Crystal & System & Method & Remark & χ (bulk CBM, two-surface average) [eV] \\
\hline
vacuum-separated HfO2 (010) slab containing 6 cation planes and constructed from the non-centrosymmetric orthorhombic structure (space group Pca2_1) & polar axis c, with 2 × (O replaced by 2 F) on each face per 26 Å² cell & r²SCAN+rVV10 & not checked against measurements; the k-mesh can miss a band edge & 2.67 \\
unsupported (001) nanosheet comprising 6 cationic layers of m-ZrO2 (P21/c) & at +1.5% biaxial strain, bare & one-shot HSE06 on r²SCAN+rVV10 orbitals and geometries & not checked against measurements; the k-mesh can miss a band edge & 2.96 \\
vacuum-separated Hf0.5Zr0.5O2 (010) slab containing 8 cation planes and constructed from the non-centrosymmetric orthorhombic structure (space group Pca2_1) & polar axis c, Hf and Zr in alternate planes, in-plane lattice relaxed, with areas as cut, bare & one-shot HSE06 on r²SCAN+rVV10 orbitals and geometries & not checked against measurements; the k-mesh can miss a band edge & 2.70 \\